Crystal & System & Method & Remark & Isotropic hyperfine coupling constant of ¹⁷⁷Hf [MHz] & ¹⁷⁷Hf dipolar HFC A$_{dip}$ (A∥ = A$_{iso}$ + 2A_dip) [MHz] \\
\hline
monoclinic hafnium dioxide & Ni$_{i}$ center, charge -1, spin 1/2, about C1 symmetry, nucleus: Hf with 7 O at 2.10 to 2.29 Å and 1 Ni at 2.61 Å, 2.61 Å from the atom with the most spin & DFT-HSE06 & hardly checked against measurements for such a metal; this charge is never the stable one; the orbital term is left out, and may be large; the isotropic part lacks core polarization & -17.5 & 0.71 \\